crystal	space group	case	theory	average nearest-neighbor distance [Å]	minimum first-shell distance around O [Å]	longest O–X distance (X = first-shell neighbor) [Å]
O12Sc6W	R-3, rhombohedral	[1-100], [0001] shear strain component = +3.6%	HSE06	1.989	1.900	2.226